- O-transfer step from adsorbed WOF2 to the W(110) surface, WOF2* → WF2* + O*: optB88-vdW//rev-vdW-DF2 (remark: this method puts whole depositions too far uphill) ΔE_rxn (species adsorbed separately) -0.60 eV
- bare TiN(100), Ti atom (bonded to 4 Cl, and to N of the surface) of intact adsorbed TiCl4, coverage 0.86 per nm²: r2SCAN+rVV10 interatomic distance between bonded Ti and Cl atoms 2.38 angstrom, interatomic distance of the Ti-N bond (adsorbate to substrate) 1.95 angstrom, height above the topmost non-hydrogen atom of the adsorbate-free surface 2.0 angstrom